Computed values

Calculations on LaTiO2Te in #123 with DFT-r2SCAN yield a DOS near E_F (about ±0.2 eV) of 0.427 states/eV per atom.

Calculations on Hf3Zr4Sn in Pmm2 (+4.5% uniaxial strain along [001], other dimensions held) with DFT-PBE yield a DOS near E_F (about ±0.2 eV) of 1.015 states/eV per atom, an energy relative to the unstrained structure of 20.47 meV/atom and a uniaxial normal stress (compression negative) of 6.080 GPa.

With DFT-PBE, we obtain for RbCu4S3 in #123 a DOS near E_F (about ±0.2 eV) of 0.504 states/eV per atom.

With optB88-vdW, we obtain for Mn2Fe2N in #65 (-2.25% uniaxial strain along [001]) a DOS near E_F (about ±0.2 eV) of 1.239 states/eV per atom, a spin polarisation near the Fermi level of 24.14 % and a maximum local spin moment of 1.882 μB.

Calculations on NbReS2Se2 in #156 with DFT (LDA) yield a DOS near E_F (about ±0.2 eV) of 0.755 states/eV per atom.

With DFT-r2SCAN, we obtain for Mo4RuCo in #166 a DOS near E_F (about ±0.2 eV) of 1.304 states/eV per atom.

With DFT-PBEsol, we obtain for LiHg3 in #194 a DOS near E_F (about ±0.2 eV) of 0.309 states/eV per atom.

Calculations on MoGe in #191 (on the lattice of FeGe) with DFT-PBE yield a DOS near E_F (about ±0.2 eV) of 0.425 states/eV per atom.

With MS2, we obtain for AuCu I a DOS near E_F (about ±0.2 eV) of 0.306 states/eV per atom.

With PW91, we obtain for silver aluminum telluride in #164 (-1.5% biaxial strain in the (0001) plane) a DOS near E_F (about ±0.2 eV) of 0.178 states/eV per atom, an average Fermi velocity of 5.164 10⁵ m/s, an energy relative to the unstrained structure of 3.226 meV/atom and an average in-plane normal stress (+ tensile, − compressive) of -1.339 GPa.

With LDA (VWN), we obtain for strontium subnitride in #166 (+1.6% uniaxial strain along [0001]) a DOS near E_F (about ±0.2 eV) of 0.315 states/eV per atom and an average Fermi velocity of 4.734 10⁵ m/s.

Calculations on WMoN2 in Pmm2 (-0.75% uniaxial strain along [100]) with WC yield a DOS near E_F (about ±0.2 eV) of 0.519 states/eV per atom and an average Fermi velocity of 5.405 10⁵ m/s.

With DFT-PBEsol, we obtain for ZrMoSi in #189 (at 3 GPa) a DOS near E_F (about ±0.2 eV) of 1.029 states/eV per atom.

With DFT-r2SCAN, we obtain for AgIn in Pm (+0.8% biaxial strain in the (001) plane) a DOS near E_F (about ±0.2 eV) of 0.295 states/eV per atom, an energy relative to the unstrained structure of 0.798 meV/atom and an average in-plane normal stress (+ tensile, − compressive) of 0.645 GPa.

Calculations on WCr2N3 in #187 with rSCAN yield a DOS near E_F (about ±0.2 eV) of 0.701 states/eV per atom.

Calculations on Pd5InAs in #123 (+2% biaxial strain in the (001) plane) with PW91 yield a DOS near E_F (about ±0.2 eV) of 0.213 states/eV per atom.

With DFT-PBEsol, we obtain for theta-TaN in P-6m2 (-4.5% biaxial strain in the (0001) plane, other dimensions held) a DOS near E_F (about ±0.2 eV) of 0.031 states/eV per atom, an energy relative to the unstrained structure of 135.6 meV/atom and an average in-plane normal stress (+ tensile, − compressive) of -49.93 GPa.

With DFT-r2SCAN, we obtain for NbW2Mo in Pm (at 2 GPa) a DOS near E_F (about ±0.2 eV) of 0.389 states/eV per atom and an average Fermi velocity of 7.851 10⁵ m/s.

With DFT-r2SCAN, we obtain for platinum silicide in #62 (on the lattice of NiSi) a DOS near E_F (about ±0.2 eV) of 0.183 states/eV per atom.

With SCAN, we obtain for WMn in #221 (remark: not the ground state) a DOS near E_F (about ±0.2 eV) of 1.012 states/eV per atom, an average Fermi velocity of 4.166 10⁵ m/s, a spin polarisation near the Fermi level of 50.46 % and a maximum local spin moment of 1.796 μB.

With DFT (LDA), we obtain for nickel trialuminide in #166 (+1.5% biaxial strain in the (0001) plane, other dimensions held) a DOS near E_F (about ±0.2 eV) of 0.305 states/eV per atom, an energy relative to the unstrained structure of 4.584 meV/atom and an average in-plane normal stress (+ tensile, − compressive) of 3.345 GPa.

With DFT-PBEsol, we obtain for PbRuSb2 in #160 (at 4 GPa) a DOS near E_F (about ±0.2 eV) of 0.724 states/eV per atom and an average Fermi velocity of 4.536 10⁵ m/s.

Calculations on NbReS4 in P-6m2 with r2SCAN+rVV10 yield a DOS near E_F (about ±0.2 eV) of 0.570 states/eV per atom, a spin polarisation near the Fermi level of 15.15 % and a maximum local spin moment of 0.304 μB.

Calculations on a sheet of CuAlPBr (-0.5% biaxial strain in its plane) with DFT (LDA) (remark: doubtful) yield a DOS near E_F (about ±0.2 eV) of 0.583 states/eV per atom.